Calculated properties

LiB₆C (space group Amm2, No. 38), lithium-site magnesium (Mg_Li), 1 out of 8 by r2SCAN+D3(BJ)-ATM (remark: doubtful) → total spin moment per cell 0.235 Bohr magnetons, largest atomic spin magnetic moment 0.021 Bohr magnetons
Ti₃MoWRh (space group I4/mmm, No. 139) by PET-OMat-S (machine-learned potential) → transverse sound velocity vt of the polycrystalline aggregate 2.169 km/s, Debye temperature from elastic constants 292.1 K
Y₂AuZn₇ (space group C222, No. 21), zinc-site aluminum (Al_Zn) (site 2 of 5), 1 out of 21 by r2SCAN → electronic DOS in a window of about ±0.4 eV centered on the Fermi energy 0.484 states/eV per atom
zinc metavanadate (ZnV₂O₆) (space group Amm2, No. 38) by PBEsol → cell parameter a 5.136 Å, unit-cell parameter b 5.359 Å, c 9.691 Å, mass density 3.278 g/cm³, average distance from each atom to its closest neighbor 1.746 Å, minimum distance between any two atoms 1.574 Å [expt.: ZnV2O6 (C2): density = 4.38 g/cm³ (single crystal, X-ray density)]